{"formula": "CrOCl (chromium(III) oxychloride)", "sg": "Pmmn", "xc": "r²SCAN+U", "calculated density [g/cm^3]": 3.46, "experiment": "density 3.5 g/cm³"}
{"formula": "LiOsRh2", "sg": "Imm2", "xc": "GGA-PBE", "heat of formation [eV per atom]": 0.03}
{"formula": "KTaWO6", "sg": "P4_1", "xc": "r²SCAN", "net magnetization [μB per atom]": 0.00}
{"formula": "FeVO4 (iron vanadate)", "sg": "Cc", "xc": "a learned potential, harmonic, on a structure that the potential relaxed and DFT didn't", "minimum optical mode frequency at Γ from a machine-learning force field (MLFF, imaginary modes negative) [cm-1]": 120, "MLIP highest zone-center phonon frequency without the non-analytical correction [cm-1]": 846, "phonon ω_min over cell-doubling q (ML potential, < 0 if imaginary) [cm-1]": 91, "most negative phonon frequency (MLIP, 0 if no imaginary modes) [cm-1]": 0, "MLIP maximum phonon frequency [cm-1]": 868, "MLIP-predicted mean phonon wavenumber [cm-1]": 394}
{"formula": "KAgAu2Se2", "sg": "P3_121", "xc": "HSE", "net magnetization [μB per atom]": 0.00}
{"formula": "O3-Na3Ni2SbO6", "xc": "r²SCAN", "cell volume per atom [Å³ per atom]": 10.8}
{"formula": "BaCoO2", "sg": "P3121", "xc": "HSE", "calculated band gap E_g [eV]": 2.62}
{"formula": "NaCuMn2F8", "sg": "P-1", "xc": "r²SCAN", "calculated density [g/cm^3]": 3.85, "formation energy ΔE_cp relative to the most competing phases [meV/atom]": 2, "cohesive energy (E_coh) [eV per atom]": 4.20}